First-principles data

r2SCAN+rVV10 predicts that diamond(100)(2×1) + 2.0 F/nm², adsorbed on the bare symmetric-dimer surface (1.01 nm² surface cell) (remark: r2SCAN+rVV10's magnetism here may be an artefact) has an initial mean Bader charge of surface C later bonded to 1 added F of -0.04 e, an average Bader charge on surface C atoms with 1 added F, after surface modification of 0.63 e, a starting mean length of the surviving C–C back bonds at surface C to which 1 added F will be bonded of 1.469 Å and an average backbond length to C after the modification for surface C bound to 1 of the added F (intact backbonds only) of 1.557 Å.

r2SCAN+rVV10 predicts that initially bare m-ZrO2(-111) after adsorption of 3.0 HF/nm² (1.33 nm² surface cell) (remark: a rebuilt layer, which a real surface needn't reach) has an initial mean Bader charge of surface Zr later bonded to 1 added F of 2.65 e, an average Bader charge on surface Zr atoms with 1 added F, after surface modification of 2.70 e, a ⟨d(Zr–O)⟩ of the intact back bonds before modification for surface Zr bonded to 1 of the added F atoms of 2.150 Å and a ⟨d(Zr–O)⟩ of the intact back bonds after modification for surface Zr bonded to 1 of the added F atoms of 2.167 Å.

r2SCAN+rVV10 predicts that a rearranged form of bare monoclinic HfO2(001), after replacing 5.7 O per nm² by 2 Br each (1.05 nm² cell) (remark: a rebuilt layer, which a real surface needn't reach) has a mean Bader charge on the unmodified surface, lifted Hf bonded to 3 added Br of 2.63 e and a mean q_Bader(Hf) after modification, lifted surface Hf bonded to 3 added Br atoms of 2.43 e.

r2SCAN+rVV10 gives I-adsorbed Ir(111) (θ = 3.9 I/nm², initially adsorbate-free surface) (0.76 nm² surface cell) an initial mean Bader charge of surface Ir later bonded to 1 added I of -0.07 e, an average Bader charge on surface Ir atoms with 1 added I, after surface modification of -0.04 e, a starting mean length of the surviving Ir–Ir back bonds at surface Ir to which 1 added I will be bonded of 2.699 Å and an average backbond length to Ir after the modification for surface Ir bound to 1 of the added I (intact backbonds only) of 2.707 Å.

r2SCAN+rVV10 gives initially bare RuAl(110), after adsorbing 23.9 F per nm² (1.00 nm² cell) (remark: a rebuilt layer, which a real surface needn't reach; r2SCAN+rVV10's magnetism here may be an artefact) a mean Bader charge on the unmodified surface, lifted Al bonded to 4 added F of 1.72 e and a mean q_Bader(Al) after modification, lifted surface Al bonded to 4 added F atoms of 2.63 e.

r2SCAN+rVV10 predicts that (0001)-oriented GaN with OH (θ = 0.75) and H2O (θ = 0.25) preadsorbed on separate top Ga atoms, plus HCl adsorbed at an areal density of 1.9 × 10¹⁴ cm⁻² (1.05 nm² surface cell) (remark: a rebuilt layer, which a real surface needn't reach; the polar slab has an unscreened field; the starting surface has a lower form) has a mean Bader charge on the unmodified surface, lifted Ga bonded to 1 added Cl of 1.74 e and a mean q_Bader(Ga) after modification, lifted surface Ga bonded to 1 added Cl atoms of 1.96 e.

r2SCAN+rVV10 gives fluorinated wurtzite ZnO(0001), with 5.6 bridging F per nm², after replacing 2.8 O per nm² by 2 F each (1.08 nm² cell) (remark: a rebuilt layer, which a real surface needn't reach; the polar slab has an unscreened field) an initial mean Bader charge of surface Zn later bonded to 1 added F of 1.31 e, an average Bader charge on surface Zn atoms with 1 added F, after surface modification of 1.36 e, a mean interatomic distance prior to modification along the retained back-bonds to F and O neighbours, for surface Zn later bound to 1 newly introduced F of 1.997 Å and a ⟨d⟩ after modification (intact back bonds to F and O, surface Zn with 1 added F) of 2.001 Å.

r2SCAN+rVV10 gives initially bare α-quartz SiO2(0001), closed by siloxane bridges, after replacing 7.0 O per nm² by 2 Cl each (1.44 nm² cell) (remark: a rebuilt layer, which a real surface needn't reach) an initial mean Bader charge of surface Si later bonded to 1 added Cl of 3.35 e, an average Bader charge on surface Si atoms with 1 added Cl, after surface modification of 3.29 e, a ⟨d(Si–O)⟩ of the intact back bonds before modification for surface Si bonded to 1 of the added Cl atoms of 1.615 Å and a ⟨d(Si–O)⟩ of the intact back bonds after modification for surface Si bonded to 1 of the added Cl atoms of 1.623 Å.

r2SCAN+rVV10 gives TiO2(110) (rutile, initially clean) + 7.8 HF(ads) per nm² (1.15 nm² surface cell) (remark: a rebuilt layer, which a real surface needn't reach; sensitive to the slab's thickness) an initial mean Bader charge of surface Ti later bonded to 1 added F of 2.33 e, an average Bader charge on surface Ti atoms with 1 added F, after surface modification of 2.39 e, a ⟨d(Ti–O)⟩ of the intact back bonds before modification for surface Ti bonded to 1 of the added F atoms of 1.951 Å and a ⟨d(Ti–O)⟩ of the intact back bonds after modification for surface Ti bonded to 1 of the added F atoms of 1.950 Å.

r2SCAN+rVV10 gives Si(111), with one H on each top Si atom, after replacing 0.9 H per nm² by Br (1.15 nm² cell) an initial mean Bader charge of surface Si later bonded to 1 added Br of 0.67 e, an average Bader charge on surface Si atoms with 1 added Br, after surface modification of 0.45 e, a starting mean length of the surviving Si–Si back bonds at surface Si to which 1 added Br will be bonded of 2.346 Å and an average backbond length to Si after the modification for surface Si bound to 1 of the added Br (intact backbonds only) of 2.344 Å.

r2SCAN+rVV10 gives Cl-adsorbed Al(100) (θ = 9.4 Cl/nm², initially adsorbate-free surface) (1.27 nm² surface cell) (remark: a rebuilt layer, which a real surface needn't reach) a mean Bader charge on the unmodified surface, lifted Al bonded to 4 added Cl of 0.00 e.

r2SCAN+rVV10 predicts that β-Si3N4(0001) with 6.0 NH2 and 6.0 NH per nm², after replacing 0.7 NH2 per nm² by F (1.50 nm² cell) has an initial mean Bader charge of surface Si later bonded to 1 added F of 3.22 e, an average Bader charge on surface Si atoms with 1 added F, after surface modification of 3.26 e, a ⟨d(Si–N)⟩ of the intact back bonds before modification for surface Si bonded to 1 of the added F atoms of 1.723 Å and a ⟨d(Si–N)⟩ of the intact back bonds after modification for surface Si bonded to 1 of the added F atoms of 1.708 Å.